First-principles data

## gaseous Ti(NHMe)4⁻, doublet, anion of: tetrakis(methylamido)titanium
ωB97X-D3(BJ) results
r(Ti-N) (center to ligand): 1.996 angstrom
smallest N–Ti–N valence angle: 106 °
max. bond angle N-Ti-N: 117 °

## elementary step CC(O)CHC(C)O* + * → CC(O)CHCO* + C* on Mo(111)
harmonic transition-state theory on rev-vdW-DF2 results
remark: this method missed its lab check on barriers
decadic logarithm of the forward rate coefficient in s⁻¹ at 200 °C: 4.2
decadic logarithm of the forward rate coefficient in s⁻¹ at 300 °C: 5.8
decadic logarithm of the forward rate coefficient in s⁻¹ at 400 °C: 7.0
log10(k_rev/s⁻¹) at 300 °C, per site at unit coverages: 3.8